Simulation summary

With HSE06 hybrid DFT, we obtain for the (11-20) surface of HgGa4As4S (R3m) (8.0 Å film) a surface energy of 0.54 J/m2. Calculations on the (110) surface plane of HfZr3N4 (#123) (d_slab = 4.5 Å) with r2SCAN+SOC (remark: doubtful: it includes the strain energy of another functional's geometry) yield a surface energy of 1.58 J/m2. With r2SCAN meta-GGA, we obtain for the (010) surface plane of PtNi3 (#12) (d_slab = 3.9 Å) (remark: doubtful: it includes the strain energy of another functional's geometry) a surface energy of 2.26 J/m2. With DFT-LDA, we obtain for the (100) surface plane of KSnH (#40) (d_slab = 11.7 Å) (remark: doubtful: it includes the strain energy of another functional's geometry) a surface energy of 0.44 J/m2. With r2SCAN meta-GGA, we obtain for the (10-10) surface plane of Ti3ZnN (#194) (d_slab = 9.8 Å) a surface energy of 2.13 J/m2. With HSE06 hybrid DFT, we obtain for the (0001) surface of MoZn3 (P63/mmc) (4.4 Å film) (remark: doubtful: it includes the strain energy of another functional's geometry) a surface energy of 1.67 J/m2. Calculations on the (110) surface plane of CdSbO2Cl (#11) (d_slab = 6.6 Å) with CHGNet 0.3.0 (machine-learned potential) yield a surface energy of 0.19 J/m2. With HSE06 hybrid DFT, we obtain for the (100) surface plane of Cs2RuO2Cl4 (#139) (d_slab = 14.5 Å) a surface energy of 0.08 J/m2. Calculations on the (10-11) surface plane of BaBi2O6 (#162) (d_slab = 11.1 Å) with DFT-LDA yield a surface energy of 0.82 J/m2. With SevenNet-l3i5 (machine-learned potential), we obtain for the (100) surface of V5Pd (C2/m) (8.9 Å film) a surface energy of 2.90 J/m2. With vdW-DF2, we obtain for the (101) surface plane of Sr2PdGa10 (#139) (d_slab = 8.6 Å) (remark: doubtful: it includes the strain energy of another functional's geometry) a surface energy of 0.43 J/m2. Calculations on the (110) surface plane of strontium hexafluorogermanate (#225) (d_slab = 5.9 Å) with r2SCAN+SOC yield a surface energy of 0.52 J/m2. Calculations on the (110) surface plane of Cs2RbFeF6 (#225) (d_slab = 6.5 Å) with r2SCAN meta-GGA yield a surface energy of 0.31 J/m2. Calculations on the (11-20) surface plane of MgCu2Se2 (#166) (d_slab = 3.9 Å) with optB86b-vdW (remark: doubtful: it includes the strain energy of another functional's geometry) yield a surface energy of 0.51 J/m2. With DFT-LDA, we obtain for the (0001) surface of MgNi3 (P63/mmc) (8.2 Å film) a surface energy of 1.98 J/m2. With N12, we obtain for the (110) surface plane of Rb4HfTe4 (#121) (d_slab = 10.5 Å) (remark: doubtful: it includes the strain energy of another functional's geometry) a surface energy of 0.15 J/m2. Calculations on the (11-20) surface plane of RaCa2As2 (#164) (d_slab = 4.9 Å) with HISS (remark: doubtful: it includes the strain energy of another functional's geometry) yield a surface energy of 0.65 J/m2. With GAM, we obtain for the (11-20) surface plane of Rh3Co4 (#166) (d_slab = 3.9 Å) (remark: doubtful: it includes the strain energy of another functional's geometry) a surface energy of 2.26 J/m2. With r2SCAN meta-GGA, we obtain for the (100) surface plane of gallium arsenide (#136) (d_slab = 13.8 Å) a surface energy of 0.46 J/m2. Measurements on GaAs (zinc-blende, F-43m) find a surface energy of 0.86 J/m² ((110) face). Calculations on the (100) surface plane of Y2RhNiAl (#44) (d_slab = 4.1 Å) with DFT-LDA (remark: doubtful: it includes the strain energy of another functional's geometry) yield a surface energy of 1.65 J/m2. With EAM (force field), we obtain for the (001) surface plane of TiW2 (#139) (d_slab = 14.2 Å) a surface energy of 3.38 J/m2. Calculations on the (010) surface of TiPdSi (Pnma) (5.6 Å film) with r2SCAN meta-GGA yield a surface energy of 2.34 J/m2. With r2SCAN+SOC, we obtain for the (001) surface plane of Nb6Mo5Al (#71) (d_slab = 13.6 Å) (remark: doubtful: it includes the strain energy of another functional's geometry) a surface energy of 2.81 J/m2. With r2SCAN meta-GGA, we obtain for the (100) surface plane of HfNbAu (#129) (d_slab = 8.5 Å) a surface energy of 2.18 J/m2. Calculations on the (100) surface plane of Ti2Pt2Pd (#127) (d_slab = 3.6 Å) with rMS-RPBEl (remark: doubtful: it includes the strain energy of another functional's geometry) yield a surface energy of 1.86 J/m2. Calculations on the (110) surface of La3ZnIn2 (P4/mmm) (5.3 Å film) with DFT (PBEsol) yield a surface energy of 0.86 J/m2. With r2SCAN meta-GGA, we obtain for the (110) surface plane of AuCu2 (#139) (d_slab = 10.8 Å) a surface energy of 1.23 J/m2. With HSE12s, we obtain for the (101) surface plane of Sc4ZrNi5 (#123) (d_slab = 9.2 Å) (remark: doubtful: it includes the strain energy of another functional's geometry) a surface energy of 1.78 J/m2. Calculations on the (10-10) surface plane of FeCo8Ni3 (#162) (d_slab = 7.4 Å) with optB88-vdW (remark: doubtful: it includes the strain energy of another functional's geometry) yield a surface energy of 2.97 J/m2. With SevenNet-0 (machine-learned potential), we obtain for the (100) surface plane of Zr5NbC5 (#12) (d_slab = 9.8 Å) a surface energy of 3.02 J/m2. Calculations on the (100) surface plane of Ga3NAsSb (#44) (d_slab = 3.7 Å) with DFT (PBEsol) yield a surface energy of 0.42 J/m2. Calculations on the (10-10) surface plane of YNiSn (#189) (d_slab = 6.2 Å) with DFT-LDA (remark: doubtful: it includes the strain energy of another functional's geometry) yield a surface energy of 1.64 J/m2.